Relaxed structures from a DFT study of SiCH3 adsorbed on Si-terminated NiSi2(111) precovered with 5.2 CH3 per nm²

They can include metastable forms and reference structures, such as a clean host or a free molecule. Learned potentials proposed many of the starting structures, and made any amorphous part.

A slab (C7H21Ni36Si73), relaxed in rev-vdW-DF2 with the first 54 atoms held:
137
Lattice="11.5344 0 0 -5.7672 9.9891 0 0 0 27.5" pbc="T T F"
Si 0 2.22 6
Si 3.845 2.22 6
Si 7.69 2.22 6
Si -1.922 5.55 6
Si 1.922 5.55 6
Si 5.767 5.55 6
Si -3.845 8.879 6
Si 0 8.879 6
Si 3.845 8.879 6
Ni 1.922 1.11 6.785
Ni 5.767 1.11 6.785
Ni 9.612 1.11 6.785
Ni 0 4.44 6.785
Ni 3.845 4.44 6.785
Ni 7.69 4.44 6.785
Ni -1.922 7.769 6.785
Ni 1.922 7.769 6.785
Ni 5.767 7.769 6.785
Si 0 0 7.57
Si 3.845 0 7.57
Si 7.69 0 7.57
Si -1.922 3.33 7.57
Si 1.922 3.33 7.57
Si 5.767 3.33 7.57
Si -3.845 6.659 7.57
Si 0 6.659 7.57
Si 3.845 6.659 7.57
Si 1.922 1.11 9.139
Si 5.767 1.11 9.139
Si 9.612 1.11 9.139
Si 0 4.44 9.139
Si 3.845 4.44 9.139
Si 7.69 4.44 9.139
Si -1.922 7.769 9.139
Si 1.922 7.769 9.139
Si 5.767 7.769 9.139
Ni 0 0 9.924
Ni 3.845 0 9.924
Ni 7.69 0 9.924
Ni -1.922 3.33 9.924
Ni 1.922 3.33 9.924
Ni 5.767 3.33 9.924
Ni -3.845 6.659 9.924
Ni 0 6.659 9.924
Ni 3.845 6.659 9.924
Si 0 2.22 10.709
Si 3.845 2.22 10.709
Si 7.69 2.22 10.709
Si -1.922 5.55 10.709
Si 1.922 5.55 10.709
Si 5.767 5.55 10.709
Si -3.845 8.879 10.709
Si 0 8.879 10.709
Si 3.845 8.879 10.709
Si -1.894 3.311 12.295
Si 1.953 3.311 12.296
Si 5.797 3.299 12.299
Si -3.803 6.636 12.278
Si 0.032 6.644 12.295
Si 3.862 6.636 12.275
Si -5.741 9.985 12.275
Si -1.882 9.979 12.299
Si 1.938 9.979 12.297
Ni 0.03 2.203 13.037
Ni -1.885 5.529 13.036
Ni 1.952 5.53 13.037
Ni 5.8 5.522 13.017
Ni -3.806 8.868 13.017
Ni 3.862 8.867 13.014
Ni 3.867 2.208 13.068
Ni 7.728 2.206 13.067
Ni 0.031 8.853 13.067
Si 5.795 7.753 13.686
Si 1.95 1.086 13.835
Si 5.798 1.092 13.827
Si 9.646 1.084 13.834
Si 0.034 4.42 13.801
Si 3.882 4.429 13.832
Si 7.722 4.427 13.836
Si -1.897 7.75 13.833
Si 1.96 7.75 13.837
Si 5.825 5.508 15.426
Si -3.784 8.857 15.426
Si 3.884 8.852 15.419
Si 0.052 2.201 15.48
Si -1.856 5.513 15.487
Si 1.967 5.511 15.48
Si 3.888 2.197 15.557
Si 7.757 2.194 15.559
Si 0.052 8.834 15.559
Ni 5.816 7.742 15.89
Ni 0.056 4.407 16.038
Ni 1.95 1.063 16.1
Ni 5.82 1.08 16.072
Ni 9.693 1.055 16.097
Ni 3.906 4.443 16.096
Ni 7.742 4.44 16.101
Ni -1.903 7.728 16.097
Ni 2.003 7.723 16.102
Si -1.854 3.305 16.936
Si 1.965 3.307 16.933
Si 0.051 6.613 16.937
Si 5.82 3.314 16.953
Si -3.822 6.646 17.018
Si 3.925 6.645 17.009
Si -5.714 9.927 17.009
Si -1.883 9.952 16.953
Si 1.986 9.952 16.951
Si 5.829 7.733 18.185
C -1.861 3.296 18.84
C 1.975 3.319 18.838
C 0.026 6.625 18.841
C 5.801 3.378 18.858
C -1.932 9.914 18.858
C 2.038 9.939 18.855
H 8.109 0.934 19.238
H -1.165 2.531 19.217
H 2.675 2.563 19.217
H 0.973 3.084 19.225
H 8.665 3.07 19.214
H 4.796 3.155 19.241
H -1.564 4.28 19.228
H 2.286 4.307 19.209
H 6.084 4.391 19.182
H 0.72 5.869 19.236
H -0.99 6.414 19.208
H 0.34 7.608 19.216
H -1.237 9.157 19.244
H 2.774 9.19 19.185
H -2.951 9.655 19.183
H 4.11 0.903 19.279
H 6.509 2.653 19.283
H 1.054 9.686 19.276
C 5.792 7.758 20.08
H 4.914 8.319 20.429
H 5.738 6.73 20.466
H 6.702 8.239 20.464

A slab (C7H21Ni36Si73), relaxed in rev-vdW-DF2 with the first 54 atoms held:
137
Lattice="11.5344 0 0 -5.7672 9.9891 0 0 0 27.5" pbc="T T F"
Si 0 2.22 6
Si 3.845 2.22 6
Si 7.69 2.22 6
Si -1.922 5.55 6
Si 1.922 5.55 6
Si 5.767 5.55 6
Si -3.845 8.879 6
Si 0 8.879 6
Si 3.845 8.879 6
Ni 1.922 1.11 6.785
Ni 5.767 1.11 6.785
Ni 9.612 1.11 6.785
Ni 0 4.44 6.785
Ni 3.845 4.44 6.785
Ni 7.69 4.44 6.785
Ni -1.922 7.769 6.785
Ni 1.922 7.769 6.785
Ni 5.767 7.769 6.785
Si 0 0 7.57
Si 3.845 0 7.57
Si 7.69 0 7.57
Si -1.922 3.33 7.57
Si 1.922 3.33 7.57
Si 5.767 3.33 7.57
Si -3.845 6.659 7.57
Si 0 6.659 7.57
Si 3.845 6.659 7.57
Si 1.922 1.11 9.139
Si 5.767 1.11 9.139
Si 9.612 1.11 9.139
Si 0 4.44 9.139
Si 3.845 4.44 9.139
Si 7.69 4.44 9.139
Si -1.922 7.769 9.139
Si 1.922 7.769 9.139
Si 5.767 7.769 9.139
Ni 0 0 9.924
Ni 3.845 0 9.924
Ni 7.69 0 9.924
Ni -1.922 3.33 9.924
Ni 1.922 3.33 9.924
Ni 5.767 3.33 9.924
Ni -3.845 6.659 9.924
Ni 0 6.659 9.924
Ni 3.845 6.659 9.924
Si 0 2.22 10.709
Si 3.845 2.22 10.709
Si 7.69 2.22 10.709
Si -1.922 5.55 10.709
Si 1.922 5.55 10.709
Si 5.767 5.55 10.709
Si -3.845 8.879 10.709
Si 0 8.879 10.709
Si 3.845 8.879 10.709
Si -1.898 3.315 12.296
Si 1.942 3.303 12.298
Si 5.789 3.312 12.289
Si -3.818 6.648 12.289
Si 0.031 6.633 12.281
Si 3.879 6.64 12.276
Si -5.734 9.986 12.298
Si -1.891 9.97 12.299
Si 1.959 9.976 12.281
Ni 7.715 2.203 13.03
Ni -1.895 5.534 13.028
Ni 1.957 5.525 13.022
Ni 5.8 5.53 13.027
Ni 0.048 8.85 13.037
Ni 3.883 8.864 13.021
Ni 0.005 2.218 13.082
Ni 3.875 2.201 13.057
Ni -3.813 8.862 13.058
Si 1.94 1.099 13.811
Si 5.798 1.084 13.806
Si 9.626 1.083 13.848
Si 0.031 4.442 13.85
Si 3.875 4.424 13.827
Si 7.721 4.422 13.794
Si 1.974 7.739 13.792
Si -1.885 7.754 13.807
Si 5.795 7.751 13.826
Si 1.974 5.495 15.433
Si 0.094 8.823 15.436
Si 3.916 8.865 15.433
Si 3.891 2.179 15.536
Si 7.715 2.221 15.473
Si -1.908 5.526 15.472
Si 5.811 5.524 15.453
Si -3.788 8.857 15.536
Si 0.003 2.219 15.569
Ni 7.72 4.423 16.035
Ni 5.822 1.049 16.06
Ni 1.935 1.1 16.054
Ni 9.599 1.073 16.116
Ni 3.894 4.409 16.09
Ni 0.03 4.473 16.117
Ni -1.844 7.748 16.062
Ni 2.058 7.691 16.051
Ni 5.814 7.742 16.087
Si 1.958 3.318 16.942
Si 5.821 3.299 16.926
Si -3.791 6.629 16.925
Si 3.942 6.603 16.928
Si -5.741 9.961 16.943
Si -1.884 9.965 16.923
Si -1.905 3.321 16.953
Si 0.022 6.678 17.019
Si 1.917 9.964 17.012
Si 1.543 7.997 18.288
C 5.834 3.258 18.83
C 1.942 3.37 18.846
C -3.747 6.648 18.828
C 5.743 9.925 18.849
C -1.889 9.974 18.828
C -1.896 3.31 18.858
H 4.248 0.949 19.205
H -1.204 2.54 19.224
H 6.506 2.467 19.195
H 0.94 3.131 19.229
H 4.821 3.065 19.21
H 8.635 3.082 19.244
H 6.166 4.23 19.224
H -1.572 4.288 19.244
H 2.209 4.385 19.174
H -2.972 5.961 19.198
H 6.81 6.345 19.23
H -3.512 7.657 19.193
H -5.151 9.121 19.237
H -1.222 9.178 19.192
H 4.708 9.737 19.172
H -2.904 9.81 19.219
H 0.312 0.893 19.273
H 2.662 2.656 19.27
C 2.363 7.546 19.941
H 3.385 7.944 20
H 2.402 6.456 20.078
H 1.768 7.979 20.759

A slab (C7H21Ni36Si73), relaxed in rev-vdW-DF2 with the first 54 atoms held:
137
Lattice="11.5344 0 0 -5.7672 9.9891 0 0 0 27.5" pbc="T T F"
Si 0 2.22 6
Si 3.845 2.22 6
Si 7.69 2.22 6
Si -1.922 5.55 6
Si 1.922 5.55 6
Si 5.767 5.55 6
Si -3.845 8.879 6
Si 0 8.879 6
Si 3.845 8.879 6
Ni 1.922 1.11 6.785
Ni 5.767 1.11 6.785
Ni 9.612 1.11 6.785
Ni 0 4.44 6.785
Ni 3.845 4.44 6.785
Ni 7.69 4.44 6.785
Ni -1.922 7.769 6.785
Ni 1.922 7.769 6.785
Ni 5.767 7.769 6.785
Si 0 0 7.57
Si 3.845 0 7.57
Si 7.69 0 7.57
Si -1.922 3.33 7.57
Si 1.922 3.33 7.57
Si 5.767 3.33 7.57
Si -3.845 6.659 7.57
Si 0 6.659 7.57
Si 3.845 6.659 7.57
Si 1.922 1.11 9.139
Si 5.767 1.11 9.139
Si 9.612 1.11 9.139
Si 0 4.44 9.139
Si 3.845 4.44 9.139
Si 7.69 4.44 9.139
Si -1.922 7.769 9.139
Si 1.922 7.769 9.139
Si 5.767 7.769 9.139
Ni 0 0 9.924
Ni 3.845 0 9.924
Ni 7.69 0 9.924
Ni -1.922 3.33 9.924
Ni 1.922 3.33 9.924
Ni 5.767 3.33 9.924
Ni -3.845 6.659 9.924
Ni 0 6.659 9.924
Ni 3.845 6.659 9.924
Si 0 2.22 10.709
Si 3.845 2.22 10.709
Si 7.69 2.22 10.709
Si -1.922 5.55 10.709
Si 1.922 5.55 10.709
Si 5.767 5.55 10.709
Si -3.845 8.879 10.709
Si 0 8.879 10.709
Si 3.845 8.879 10.709
Si 1.941 3.307 12.274
Si 5.788 3.313 12.289
Si 9.627 3.294 12.3
Si -3.815 6.626 12.287
Si 0.024 6.635 12.287
Si 3.864 6.644 12.286
Si -5.719 9.959 12.292
Si -1.875 9.974 12.279
Si 1.955 9.982 12.303
Ni 0.032 2.184 13.031
Ni 3.868 2.205 13.018
Ni -1.896 5.516 13.04
Ni 1.946 5.521 13.025
Ni 5.782 5.532 13.036
Ni 0.04 8.858 13.036
Ni 3.886 8.865 13.043
Ni 7.689 2.209 13.085
Ni -3.768 8.843 13.056
Si 1.958 1.084 13.815
Si 9.635 1.098 13.808
Si 0.026 4.405 13.805
Si 3.871 4.415 13.821
Si 7.704 4.434 13.85
Si -1.851 7.723 13.848
Si 1.957 7.742 13.793
Si 5.812 7.756 13.782
Si 5.768 1.085 13.851
Si 3.863 2.228 15.424
Si 1.942 5.508 15.441
Si -3.705 8.82 15.443
Si 0.03 2.146 15.472
Si -1.88 5.467 15.478
Si 5.753 5.535 15.471
Si 0.096 8.853 15.477
Si 3.917 8.865 15.522
Si 7.67 2.214 15.573
Ni 2.013 7.731 16.034
Ni 5.865 7.774 16.028
Ni 1.973 1.06 16.078
Ni 5.734 1.065 16.116
Ni 9.602 1.099 16.052
Ni 0.039 4.353 16.054
Ni 3.849 4.423 16.086
Ni 7.683 4.465 16.12
Ni -1.728 7.651 16.142
Si -1.9 3.3 16.933
Si 1.961 3.282 16.906
Si 3.918 6.645 16.924
Si 1.949 9.946 16.933
Si -5.739 9.979 16.914
Si 5.759 3.309 16.962
Si 0.166 6.552 16.952
Si -3.843 6.673 16.99
Si -1.944 9.98 17.019
Si -2.487 8.082 18.296
C 0.003 0.077 18.816
C -1.913 3.412 18.834
H 1.447 5.634 18.824
C 0.551 6.272 18.798
C 4.193 6.684 18.811
C 1.818 9.879 18.834
C 5.688 3.255 18.862
H 5.229 6.381 19.024
H 0.323 1.082 19.13
H -2.091 4.456 19.135
H 0.788 9.608 19.113
H 4.728 2.808 19.165
H -0.95 3.075 19.246
H 4.055 7.701 19.204
H -5.065 9.327 19.233
H 4.761 9.875 19.208
H 7.815 0.869 19.278
H 6.506 2.64 19.262
H 8.815 2.795 19.255
H 5.765 4.266 19.286
H -0.256 5.732 19.31
H 3.507 6.001 19.331
H 0.764 7.209 19.33
H 2.509 9.134 19.252
C -1.994 7.784 20.098
H -1.016 8.224 20.337
H -1.984 6.715 20.353
H -2.753 8.278 20.724

A slab (C7H21Ni36Si73), relaxed in rev-vdW-DF2 with the first 54 atoms held:
137
Lattice="11.5344 0 0 -5.7672 9.9891 0 0 0 27.5" pbc="T T F"
Si 0 2.22 6
Si 3.845 2.22 6
Si 7.69 2.22 6
Si -1.922 5.55 6
Si 1.922 5.55 6
Si 5.767 5.55 6
Si -3.845 8.879 6
Si 0 8.879 6
Si 3.845 8.879 6
Ni 1.922 1.11 6.785
Ni 5.767 1.11 6.785
Ni 9.612 1.11 6.785
Ni 0 4.44 6.785
Ni 3.845 4.44 6.785
Ni 7.69 4.44 6.785
Ni -1.922 7.769 6.785
Ni 1.922 7.769 6.785
Ni 5.767 7.769 6.785
Si 0 0 7.57
Si 3.845 0 7.57
Si 7.69 0 7.57
Si -1.922 3.33 7.57
Si 1.922 3.33 7.57
Si 5.767 3.33 7.57
Si -3.845 6.659 7.57
Si 0 6.659 7.57
Si 3.845 6.659 7.57
Si 1.922 1.11 9.139
Si 5.767 1.11 9.139
Si 9.612 1.11 9.139
Si 0 4.44 9.139
Si 3.845 4.44 9.139
Si 7.69 4.44 9.139
Si -1.922 7.769 9.139
Si 1.922 7.769 9.139
Si 5.767 7.769 9.139
Ni 0 0 9.924
Ni 3.845 0 9.924
Ni 7.69 0 9.924
Ni -1.922 3.33 9.924
Ni 1.922 3.33 9.924
Ni 5.767 3.33 9.924
Ni -3.845 6.659 9.924
Ni 0 6.659 9.924
Ni 3.845 6.659 9.924
Si 0 2.22 10.709
Si 3.845 2.22 10.709
Si 7.69 2.22 10.709
Si -1.922 5.55 10.709
Si 1.922 5.55 10.709
Si 5.767 5.55 10.709
Si -3.845 8.879 10.709
Si 0 8.879 10.709
Si 3.845 8.879 10.709
Si -1.894 3.31 12.295
Si 1.954 3.311 12.296
Si 5.797 3.299 12.299
Si -3.802 6.636 12.278
Si 0.032 6.644 12.295
Si 3.862 6.636 12.275
Si -5.74 9.985 12.275
Si -1.881 9.979 12.299
Si 1.938 9.979 12.297
Ni 0.03 2.203 13.037
Ni -1.885 5.528 13.036
Ni 1.952 5.53 13.037
Ni 5.8 5.522 13.017
Ni -3.806 8.867 13.017
Ni 3.863 8.867 13.014
Ni 3.867 2.207 13.068
Ni 7.728 2.206 13.067
Ni 0.031 8.852 13.067
Si 5.795 7.753 13.686
Si 1.95 1.085 13.834
Si 5.798 1.092 13.827
Si 9.646 1.085 13.835
Si 0.035 4.419 13.801
Si 3.882 4.428 13.833
Si 7.722 4.427 13.835
Si -1.897 7.749 13.834
Si 1.96 7.75 13.837
Si 5.824 5.507 15.426
Si -3.783 8.855 15.426
Si 3.886 8.852 15.419
Si 0.054 2.2 15.48
Si -1.856 5.512 15.487
Si 1.967 5.511 15.48
Si 3.889 2.196 15.556
Si 7.757 2.193 15.559
Si 0.054 8.834 15.559
Ni 5.817 7.74 15.889
Ni 0.057 4.407 16.039
Ni 1.951 1.061 16.099
Ni 5.82 1.079 16.072
Ni 9.693 1.055 16.098
Ni 3.906 4.442 16.096
Ni 7.741 4.439 16.1
Ni -1.902 7.727 16.097
Ni 2.005 7.723 16.101
Si -1.855 3.305 16.936
Si 1.966 3.305 16.933
Si 0.053 6.612 16.936
Si 5.819 3.314 16.953
Si -3.821 6.646 17.017
Si 3.926 6.644 17.009
Si -5.714 9.926 17.009
Si -1.882 9.951 16.953
Si 1.987 9.952 16.951
Si 5.829 7.733 18.184
C -1.868 3.302 18.84
C 1.973 3.307 18.837
C 0.037 6.627 18.841
C 5.801 3.377 18.858
C -1.932 9.912 18.858
C 2.038 9.938 18.857
H 8.123 0.929 19.24
H -1.168 2.545 19.224
H 2.679 2.554 19.213
H 0.973 3.061 19.221
H 8.658 3.07 19.21
H 4.793 3.165 19.241
H -1.581 4.291 19.224
H 2.275 4.295 19.216
H 6.096 4.386 19.183
H 0.739 5.878 19.233
H -0.975 6.409 19.215
H 0.345 7.614 19.212
H -1.246 9.146 19.245
H 2.765 9.18 19.186
H -2.954 9.665 19.183
H 4.122 0.898 19.28
H 6.501 2.643 19.283
H 1.051 9.698 19.277
C 5.795 7.752 20.079
H 4.918 8.312 20.432
H 5.743 6.723 20.461
H 6.707 8.232 20.464
